According to ωB97M-V/SMD//B3LYP-D4, IM2 (aqueous Si–Ge cleavage by OH⁻, SiH3-GeH3 cluster model of SiGe) (3 further explicit waters, etchant at 1 mol/L, associative path; at this point: with the bond broken and a new group on the center) has an intrinsic atomic orbital partial charge on the central silicon atom of 1.02 e, a net atomic charge of the leaving Ge from IAO population analysis of -0.41 e and a Si-O WBO (newly formed bond) of 0.76.
According to ωB97M-V/SMD//B3LYP-D4, the second intermediate in the aqueous cleavage of the Si-Ge bond of Si(GeH3)(OH)2-GeH3 (a cluster model of SiGe) by HO2⁻ (keeping its O-O bond) (3 further explicit waters, etchant at 1 mol/L, associative path; at this point: with the bond broken and a new group on the center) has an intrinsic atomic orbital partial charge on the central silicon atom of 1.55 e and a net atomic charge of the leaving Ge from IAO population analysis of -0.35 e.
According to ωB97M-V/SMD//B3LYP-D4, the second intermediate in the aqueous cleavage of the Si-C bond of Si(OH)3-C≡CH (a cluster model of a low-k film, as made or after a plasma) by F⁻ (3 further explicit waters, etchant at 1 mol/L, associative path; at this point: with the bond broken and a new group on the center) has an intrinsic atomic orbital partial charge on the central silicon atom of 1.98 e, a net atomic charge of the leaving C from IAO population analysis of -0.53 e and a Si-F WBO (newly formed bond) of 0.60.
According to ωB97M-V/SMD//B3LYP-D4, the intermediate in the aqueous cleavage of the Si-Si bond of Si(AsH2)(SiH3)(OH)-SiH3 (a cluster model of silicon with arsenic) by water (3 further explicit waters, in pure water, direct path with no adduct; at this point: with the bond broken and a new group on the center) has an intrinsic atomic orbital partial charge on the central silicon atom of 1.13 e and a net atomic charge of the leaving Si from IAO population analysis of -0.23 e.
According to ωB97M-V/SMD//B3LYP-D4, the third transition state of the Si-Ge bond rupture mechanism in the wet etching of SiGe by aqueous HF2⁻ (cluster model SiH(GeH3)(OH)-GeH3) (3 further explicit waters, etchant at 1 mol/L, associative path; at this point: Si-F forms) has an intrinsic atomic orbital partial charge on the central silicon atom of 1.32 e, a net atomic charge of the leaving Ge from IAO population analysis of -0.39 e and a WBI(Si–F, forming) of 0.13.
According to ωB97M-V/SMD//B3LYP-D4, the third transition state in the aqueous cleavage of the Si-C bond of Si(CH2SiH3)2(OH)-CH2SiH3 (a cluster model of SiC or SiCO) by acid hydrolysis with H3O⁺ (3 further explicit waters, etchant at 1 mol/L, dissociative path; at this point: H transfer) has an intrinsic atomic orbital partial charge on the central silicon atom of 1.63 e and a net atomic charge of the leaving C from IAO population analysis of -0.89 e.
According to ωB97M-V/SMD//B3LYP-D4, the second intermediate in the aqueous cleavage of the Si-Si bond of SiH2-Si on an edge of a ten-atom cage cut from silicon and capped with H, as on a (100) face (a cluster model of silicon) by OH⁻ (3 further explicit waters, etchant at 1 mol/L, associative path; at this point: with the bond broken and a new group on the center) has an intrinsic atomic orbital partial charge on the central silicon atom of 0.86 e, a net atomic charge of the leaving Si from IAO population analysis of -0.39 e and a Si-O WBO (newly formed bond) of 0.73.
According to ωB97M-V/SMD//B3LYP-D4, the fifth transition state in the aqueous cleavage of the Si-Sn bond of SiF3-SnH3 (a cluster model of SiGeSn) by OH⁻ (3 further explicit waters, etchant at 1 mol/L, associative path; at this point: H transfer) has an intrinsic atomic orbital partial charge on the central silicon atom of 2.00 e and a net atomic charge of the leaving Sn from IAO population analysis of 0.10 e.
At the ωB97M-V/SMD//B3LYP-D4 level, the second intermediate in the aqueous cleavage of the Si-H bond of SiH(SiH3)2-H (a cluster model of silicon) by OH⁻ (2 further explicit waters, etchant at 1 mol/L, associative path; at this point: with the bond broken and a new group on the center) shows an intrinsic atomic orbital partial charge on the central silicon atom of 0.70 e, a net atomic charge of the leaving H from IAO population analysis of -0.51 e and a Si-O WBO (newly formed bond) of 0.79.
At the ωB97M-V/SMD//B3LYP-D4 level, the second intermediate in the aqueous cleavage of the Si-Si bond of SiH(OSiH3)2-SiH3 (a cluster model of silicon's native oxide) by HF (3 further explicit waters, etchant at 1 mol/L, associative path; at this point: with the bond broken and a new group on the center) shows an intrinsic atomic orbital partial charge on the central silicon atom of 1.74 e, a net atomic charge of the leaving Si from IAO population analysis of -0.26 e and a Si-F WBO (newly formed bond) of 0.62.
At the ωB97M-V/SMD//B3LYP-D4 level, the fourth transition state in the aqueous cleavage of the Si-Si bond of SiH3-SiH3 (a cluster model of silicon) by water (helped by ethylenediamine) (3 further explicit waters, etchant at 1 mol/L, associative path; at this point: 2 H transfers) shows an intrinsic atomic orbital partial charge on the central silicon atom of 1.02 e and a net atomic charge of the leaving Si from IAO population analysis of 0.05 e.
According to ωB97M-V/SMD//B3LYP-D4, the intermediate in the aqueous cleavage of the Si-C bond of Si(OH)3-CH3 (a cluster model of a low-k organosilicate) by H3PO4 (3 further explicit waters, etchant at 1 mol/L, dissociative path; at this point: with the bond broken and nothing in its place) has an intrinsic atomic orbital partial charge on the central silicon atom of 1.95 e and a net atomic charge of the leaving C from IAO population analysis of -0.67 e.
According to ωB97M-V/SMD//B3LYP-D4, the second intermediate in the aqueous cleavage of the Si-Si bond of Si(OH)3-SiH3 (a cluster model of silicon) by NH3 (3 further explicit waters, etchant at 1 mol/L, associative path; at this point: with the bond broken and a new group on the center) has an intrinsic atomic orbital partial charge on the central silicon atom of 1.93 e, a net atomic charge of the leaving Si from IAO population analysis of -0.24 e and a Si-N WBO (newly formed bond) of 0.52.
At the ωB97M-V/SMD//B3LYP-D4 level, the third transition state of the Si-Ge bond rupture mechanism in the wet etching of SiGe by aqueous OH⁻ (cluster model SiH(OH)2-GeH3) (3 further explicit waters, etchant at 1 mol/L, associative path; at this point: H transfer) shows an intrinsic atomic orbital partial charge on the central silicon atom of 1.65 e and a net atomic charge of the leaving Ge from IAO population analysis of -0.10 e.
According to ωB97M-V/SMD//B3LYP-D4, the intermediate in the aqueous cleavage of the Si-C bond of Si(OH)3-C2H5 (a cluster model of a low-k film, as made or after a plasma) by water (3 further explicit waters, in pure water, dissociative path; at this point: with the bond broken and nothing in its place) has an intrinsic atomic orbital partial charge on the central silicon atom of 1.90 e and a net atomic charge of the leaving C from IAO population analysis of -0.48 e.
At the ωB97M-V/SMD//B3LYP-D4 level, the third transition state in the aqueous cleavage of the Si-Si bond of SiH2(OH)-Si(SiH3)2GeH3 (a cluster model of SiGe) by F⁻ (3 further explicit waters, etchant at 1 mol/L, associative path; at this point: H transfer) shows an intrinsic atomic orbital partial charge on the central silicon atom of 1.42 e and a net atomic charge of the leaving Si from IAO population analysis of -0.30 e.
At the ωB97M-V/SMD//B3LYP-D4 level, the third transition state in the aqueous cleavage of the Si-Si bond of Si(OH)-Si under the dimer of a nine-atom cage cut from Si(100) and capped with H (a cluster model of silicon) by HF2⁻ (3 further explicit waters, etchant at 1 mol/L, associative path; at this point: 3 H transfers) shows an intrinsic atomic orbital partial charge on the central silicon atom of 1.17 e and a net atomic charge of the leaving Si from IAO population analysis of -0.11 e.
According to ωB97M-V/SMD//B3LYP-D4, the third transition state in the aqueous cleavage of the Si-H bond of Si(SiH3)(OH)2-H (a cluster model of silicon) by F⁻ (3 further explicit waters, etchant at 1 mol/L, associative path; at this point: H transfer) has an intrinsic atomic orbital partial charge on the central silicon atom of 1.55 e and a net atomic charge of the leaving H from IAO population analysis of -0.63 e.
At the ωB97M-V/SMD//B3LYP-D4 level, the third transition state in the aqueous cleavage of the Si-Si bond of SiH2-SiH2 in the ring SiH2(SiH2)5 (a cluster model of amorphous silicon) by OH⁻ (3 further explicit waters, etchant at 1 mol/L, associative path; at this point: H transfer) shows an intrinsic atomic orbital partial charge on the central silicon atom of 0.86 e and a net atomic charge of the leaving Si from IAO population analysis of -0.10 e.
At the ωB97M-V/SMD//B3LYP-D4 level, the second intermediate in the aqueous cleavage of the Si-Si bond of Si(OH)3-SiH3 (a cluster model of silicon) by OH⁻ (1 further explicit water, etchant at 1 mol/L, associative path; at this point: with the bond broken and a new group on the center) shows an intrinsic atomic orbital partial charge on the central silicon atom of 1.95 e and a net atomic charge of the leaving Si from IAO population analysis of -0.28 e.
According to ωB97M-V/SMD//B3LYP-D4, the second intermediate in the aqueous cleavage of the Si-C bond of Si(CH3)2(OH)-CH3 (a cluster model of a low-k organosilicate) by acid hydrolysis with H3O⁺ (3 further explicit waters, etchant at 1 mol/L, dissociative path; at this point: with the bond broken and nothing in its place) has an intrinsic atomic orbital partial charge on the central silicon atom of 1.70 e and a net atomic charge of the leaving C from IAO population analysis of -0.67 e.
According to ωB97M-V/SMD//B3LYP-D4, the second intermediate in the aqueous cleavage of the Si-As bond of Si(OH)3-AsH2 (a cluster model of arsenic-doped silicon) by water (3 further explicit waters, in pure water, associative path; at this point: with the bond broken and a new group on the center) has an intrinsic atomic orbital partial charge on the central silicon atom of 1.96 e and a net atomic charge of the leaving As from IAO population analysis of -0.64 e.